{"formula": "C14 Nb2Co3Si", "xc": "r2SCAN", "average volume per atom [Å³/atom]": 13}
{"formula": "ordered Mg0.5Zn0.5O", "sg": "P4/mmm", "case": "superlattice period 1 + 1", "xc": "PBEsol", "compression modulus [GPa]": 173}